The reaction O-H* + SiH3(NSi2H6) → O-SiH3* + disilazane (first ligand exchange) on amorphous SiO2 with 4.1 OH per nm² (1.45 nm² cell) was studied in r2SCAN+rVV10 (remark: one patch of a glass that a learned potential made), where its d(H–N) at the TS (bond formed) equals 1.04 Å, its d(Si–O) at the TS (bond formed) equals 2.32 Å, its d(H–O) at the TS (bond formed) equals 1.18 Å, its TS bond length of the shorter of the two O–H bonds that are cleaved equals 1.21 Å, its R(O-H) in the transition-state geometry, longer of the two bonds broken equals 1.84 Å and its d(Si–N) at the TS (bond cleaved) equals 1.86 Å.

The reaction C6H6N* + H2 → aniline + H* at a full inhibitor layer of aniline (bound by aniline → C6H6N* + ½ H2; 5.4 per nm²) on clean copper (111) surface (simulation cell cross-section 1.48 nm²) was studied in r2SCAN+rVV10, where its dTS(H–N) of the bond formed in the reaction equals 1.63 Å, its H-H distance at the transition state, for a bond that the reaction breaks equals 0.87 Å, its shorter of the two scissile nitrogen–copper bond distances at the transition state equals 1.97 Å, its longer of the two scissile N–Cu bond lengths in the TS geometry equals 2.86 Å, its lower bound on the imaginary frequency of the transition state equals 390 cm⁻¹ and its ZPE(TS) − ZPE(separated reactants) equals 0.12 eV.

The reaction O-H* + Zr(NMe2)4 → O-Zr(NMe2)3* + HNMe2 (Zr(NMe2)4 = tetrakis(dimethylamido)zirconium) on amorphous Al₂O₃ with 7.2 OH per 100 Å² of surface (simulation cell cross-section 1.11 nm²) was studied in r2SCAN+rVV10 (remark: crowded by its periodic images; one patch of a glass that a learned potential made; the slab has a lower form), where its dTS(H–N) of the bond formed in the reaction equals 1.41 Å, its dTS(Zr–O) of the bond formed in the reaction equals 2.76 Å, its dTS(O–H) of the bond cleaved in the reaction equals 1.12 Å, its dTS(Zr–N) of the bond cleaved in the reaction equals 2.25 Å, its lower bound on the imaginary frequency of the transition state equals 545 cm⁻¹ and its ZPE(TS) − ZPE(separated reactants) equals 0.13 eV.

The reaction GeH4 → GeH3* + H* (with the H going to the surface's N or O, opening one of the surface's Si-N bonds) on amorphous Si₂N₂O slab bearing NH₂ (1.7 nm⁻²), OH (3.4 nm⁻²) and NH (3.4 nm⁻²) (simulation cell cross-section 1.18 nm²) was studied in r2SCAN+rVV10 (remark: an unconfirmed saddle; one patch of a glass that a learned potential made; the slab has a lower form), where its dTS(H–N) of the bond formed in the reaction equals 1.04 Å, its dTS(Ge–Si) of the bond formed in the reaction equals 3.47 Å, its dTS(Ge–H) of the bond cleaved in the reaction equals 2.55 Å, its dTS(N–Si) of the bond cleaved in the reaction equals 1.87 Å and its lower bound on the imaginary frequency of the transition state equals 46 cm⁻¹.

The reaction N-Hf(NMe2)3* + NH3 + NH3 → N-Hf(NH2)(NMe2)2* + HNMe2 + NH3 (co-reactant's ligand exchange; following N-H* + Hf(NMe2)4 → N-Hf(NMe2)3* + HNMe2; the grafted Hf is bonded to one NH and one NH2 of the surface) on β-Si3N4(0001) with 6.0 NH2 and 6.0 NH per nm² (1.50 nm² cell) was studied in r2SCAN+rVV10, where its TS bond distance H-N, shorter of the two bonds formed in the reaction equals 1.17 Å, its TS bond distance H-N, longer of the two bonds formed in the reaction equals 1.36 Å, its d(Hf–N) at the TS (bond formed) equals 2.28 Å, its TS bond length of the shorter of the two N–H bonds that are cleaved equals 1.24 Å, its R(N-H) in the transition-state geometry, longer of the two bonds broken equals 1.45 Å and its d(Hf–N) at the TS (bond cleaved) equals 2.26 Å.

Within r2SCAN+rVV10, the reaction C6H6N* + NH3 → aniline + NH2* at a full inhibitor layer of aniline (bound by aniline → C6H6N* + ½ H2; 1.9 per nm²) on bare Ru(0001) (1.57 nm² cell) is found to have a dTS(H–N) of the bond formed in the reaction of 1.21 Å, a dTS(N–H) of the bond cleaved in the reaction of 1.39 Å, a dTS(N–Ru) of the bond cleaved in the reaction of 2.18 Å, a C-Ru interatomic distance at the TS geometry (min. of 8 bonds broken in the reaction) of 2.14 Å, a longest carbon–ruthenium distance in the transition state among the 8 such bonds broken in the reaction of 2.76 Å and a lower bound on the imaginary frequency of the transition state of 925 cm⁻¹.

The reaction NMe3 → C3H8N* + H* (by C-H scission, with the H going to the surface's N; NMe3 = trimethylamine) on bare TiN(100) (1.16 nm² cell) was studied in r2SCAN+rVV10, where its dTS(H–N) of the bond formed in the reaction equals 1.18 Å, its dTS(C–H) of the bond cleaved in the reaction equals 1.56 Å and its lower bound on the imaginary frequency of the transition state equals 714 cm⁻¹.

Within r2SCAN+rVV10, the reaction C4H10N* + H* → BuNH2 at a full inhibitor layer of butylamine (bound by BuNH2 + OH* → C4H10N* + H2O; 4.2 per nm²) on amorphous HfO2 with 6.7 OH per nm² (1.19 nm² cell) (remark: one patch of a glass that a learned potential made) is found to have a dTS(H–N) of the bond formed in the reaction of 1.40 Å, a dTS(O–H) of the bond cleaved in the reaction of 1.12 Å, a dTS(N–Hf) of the bond cleaved in the reaction of 2.24 Å, a lower bound on the imaginary frequency of the transition state of 700 cm⁻¹ and a ΔZPE‡ of -0.09 eV.

The reaction O-H* + Sn(iPr)(NMe2)3 → O-Sn(iPr)(NMe2)2* + HNMe2 (first ligand exchange) on hydroxylated (0001) surface of wurtzite-type ZnO, bearing 5.6 bridging OH groups per square nanometre (periodic surface cell, 1.08 nm²) was studied in r2SCAN+rVV10 (remark: the polar slab has an unscreened field), where its d(H–N) at the TS (bond formed) equals 1.34 Å, its d(Sn–O) at the TS (bond formed) equals 2.08 Å, its d(O–H) at the TS (bond cleaved) equals 1.18 Å, its d(Sn–N) at the TS (bond cleaved) equals 2.30 Å and its lower bound on the imaginary frequency of the transition state equals 982 cm⁻¹.

Within r2SCAN+rVV10, the reaction O-H* + Hf(NMe2)4 → O-Hf(NMe2)3* + HNMe2 (first ligand exchange) on GaN(0001), with OH on three in four of the top Ga atoms and H2O on the rest (1.05 nm² cell) (remark: the polar slab has an unscreened field) is found to have a d(H–N) at the TS (bond formed) of 1.42 Å, a d(Hf–O) at the TS (bond formed) of 2.28 Å, a d(O–H) at the TS (bond cleaved) of 1.15 Å, a d(Hf–N) at the TS (bond cleaved) of 2.16 Å and a lower bound on the imaginary frequency of the transition state of 884 cm⁻¹.

The reaction Si-H* + Hf(NMe2)4 → Si-Hf(NMe2)3* + HNMe2 (Hf(NMe2)4 = tetrakis(dimethylamido)hafnium) on H-covered Si₀.₅Ge₀.₅(100)-(2×1) in which both atoms of every dimer carry one H each (simulation cell cross-section 1.22 nm²) was studied in r2SCAN+rVV10 (remark: one random arrangement of the alloy), where its dTS(H–N) of the bond formed in the reaction equals 1.32 Å, its dTS(Hf–Si) of the bond formed in the reaction equals 4.43 Å, its dTS(Si–H) of the bond cleaved in the reaction equals 1.82 Å and its lower bound on the imaginary frequency of the transition state equals 911 cm⁻¹.

Within r2SCAN+rVV10, the reaction O-H* + Zr(NMe2)4 → O-Zr(NMe2)3* + HNMe2 (Zr(NMe2)4 = tetrakis(dimethylamido)zirconium) on hydroxylated monoclinic ZrO2(-111), with 4.5 bridging OH per nm² (1.33 nm² cell) is found to have a dTS(H–N) of the bond formed in the reaction of 1.45 Å, a dTS(Zr–O) of the bond formed in the reaction of 2.28 Å, a dTS(O–H) of the bond cleaved in the reaction of 1.10 Å, a dTS(Zr–N) of the bond cleaved in the reaction of 2.29 Å, a lower bound on the imaginary frequency of the transition state of 458 cm⁻¹ and a ZPE(TS) − ZPE(separated reactants) of 0.13 eV.

Within r2SCAN+rVV10, the reaction Si-H* + SiH(NMe2)3 → Si-SiH(NMe2)2* + HNMe2 (ligand exchange on a hydrogen-ended surface) on Si(100)-(2×1):H, one H per surface dimer atom (periodic surface cell, 1.18 nm²) is found to have a d(H–N) at the TS (bond formed) of 1.02 Å, a transition-state interatomic distance of the Si–Si bond made in the reaction of 2.80 Å, a d(Si–H) at the TS (bond cleaved) of 2.51 Å, a d(Si–N) at the TS (bond cleaved) of 1.99 Å and a lower bound on the imaginary frequency of the transition state of 47 cm⁻¹.